{"formula": "Cl₃IW", "sg": "Cmmm", "xc": "HSEsol", "magnetic moment [μB per atom]": 0.0}
{"formula": "BeSiN2", "sg": "Cm", "xc": "HSE06", "formation energy [eV per atom]": -1.3}
{"formula": "Ga₄IrTc", "sg": "F222", "xc": "r²SCAN", "density [g/cm³]": 11.02, "energy above competing phases [meV/atom]": -22, "cohesive energy [eV/atom]": 4.53}
{"formula": "NaO₂Ru", "sg": "C2/m", "xc": "r²SCAN", "density [g/cm³]": 6.02, "energy above competing phases [meV/atom]": 62, "cohesive energy [eV/atom]": 4.57, "states at Fermi level [per eV per atom]": 0.11}
{"formula": "ordered BeGe₀.₆Si₀.₄N₂", "sg": "P1", "xc": "PBE", "formation energy [eV per atom]": -0.8}
{"formula": "hexagonal Laves phase LuOs₂", "xc": "r²SCAN", "shear modulus [GPa]": 56.4, "Young's modulus [GPa]": 157}
{"formula": "NiAs-type cobalt(II) sulfide", "experimental value": "density = 5.95 g/cm³, cohesive energy = 4.1 eV per atom", "xc": "r²SCAN", "density [g/cm³]": 5.75, "energy above competing phases [meV/atom]": 138, "cohesive energy [eV/atom]": 4.21, "states at Fermi level [per eV per atom]": 0.50}
{"formula": "Ta2CrOs", "sg": "Fm-3m", "xc": "r²SCAN", "density [g/cm³]": 16.36, "energy above competing phases [meV/atom]": -34, "cohesive energy [eV/atom]": 7.19, "states at Fermi level [per eV per atom]": 0.25}
{"formula": "AgAu₂I₃", "sg": "P-42₁m", "xc": "r2SCAN+rVV10", "magnetic moment [μB per atom]": 0.0}
{"formula": "BaCrH₆Ru", "sg": "P4₂/mmc", "xc": "r²SCAN", "largest atomic moment [μB]": 2.79, "magnetisation [T]": 0.00, "lead of parallel spins over the best other order [meV per magnetic atom]": -12.6}
{"formula": "Fe₃Ge₂Mn₃P", "sg": "P-62m", "xc": "r²SCAN", "magnetic moment [μB per atom]": 1.6}
{"formula": "As₂K₄Zn", "sg": "R-3m", "xc": "HSE06", "calculated band gap [eV]": 1.4}
{"formula": "ScTiSe2", "sg": "P-3m1", "xc": "r²SCAN", "shear modulus [GPa]": 52, "Young's modulus [GPa]": 129}
{"formula": "Fe₄MnO₈Zn", "sg": "Cm", "experimental value": "Mn0.5Zn0.5Fe2O4 (alloy, spinel, Fd-3m): density = 5240.5 kg/m³ (powder, nanostructure, X-ray density, nanocrystalline, nominal composition, secondary Fe2O3 phase present, X-ray diffraction)", "xc": "r2SCAN+U", "density [g/cm³]": 5.15, "energy above competing phases [meV/atom]": 40}
{"formula": "MnTcO3", "sg": "R-3", "xc": "r²SCAN", "density [g/cm³]": 6.00, "energy above competing phases [meV/atom]": 11, "cohesive energy [eV/atom]": 5.40}
{"formula": "O₇RbScTa₂", "sg": "I-4m2", "xc": "r²SCAN", "magnetic moment [μB per atom]": 0.0}
{"formula": "Cl₄CoTl", "sg": "P1", "xc": "r2SCAN+U", "volume [Å³ per atom]": 28}
{"formula": "P4S6", "sg": "P21/m", "xc": "r2SCAN+D4", "magnetic moment [μB per atom]": 0.0}
{"formula": "K₃O₃Pr", "sg": "C2/m", "xc": "r²SCAN", "formation energy [eV per atom]": -2.0}
{"formula": "ClKO₄Si₂", "sg": "R-3m", "xc": "r²SCAN", "magnetic moment [μB per atom]": 0.0}
{"formula": "CoFe₂K₂O₆", "sg": "C222", "xc": "r2SCAN+U", "largest atomic moment [μB]": 3.61, "magnetisation [T]": 0.00, "lead of parallel spins over the best other order [meV per magnetic atom]": -493}
{"formula": "MgFe5As3", "sg": "P4/nmm", "xc": "r²SCAN", "volume [Å³ per atom]": 15}
{"formula": "Br₅Cs₄Tl", "sg": "R-3m", "case": "gap: HSE06", "xc": "the Bethe-Salpeter equation (on r2SCAN's bands, from HSE06's gap)", "photon energy of the first bright exciton (counted from HSE06's gap) [eV]": 3.98}
{"formula": "YOs", "sg": "Pm-3m", "xc": "r²SCAN", "magnetic moment [μB per atom]": 0.0}